At the DFT (LDA) level, an atomically thin sheet of WSe$_{2}$ shows a work function Φ of 4.93 eV.

At the DFT-PBE level, a sheet of MoNbS4 shows a work function Φ of 6.01 eV.

According to DFT (LDA), an atomically thin sheet of SnHgTeSe (uniaxial ΔL/L$_{0}$ = +1.5% along the in-plane direction orthogonal to a shortest lattice vector) (remark: doubtful) has a work function Φ of 4.95 eV.

According to MS2, an atomically thin sheet of TaMoTe$_{4}$ has a work function Φ of 5.12 eV.

According to DFT-PBEsol, an atomically thin sheet of NbSnS$_{4}$ (uniaxial ΔL/L$_{0}$ = -0.75% along the in-plane direction orthogonal to a shortest lattice vector) has a work function Φ of 5.65 eV.

According to DFT-PBE, an atomically thin sheet of TaS$_{2}$ has a work function Φ of 6.02 eV.

According to DFT-PBEsol, a two-dimensional crystal of Cu2WBr6 has a work function Φ of 4.58 eV.

At the DFT-r2SCAN level, a sheet of C (-1% biaxial strain in its plane) shows a work function Φ of 4.18 eV.